Computed values

At the r2SCAN level, an Er/ZnSe (001) Schottky junction shows an interface energy per unit area of -2.96 J/m2.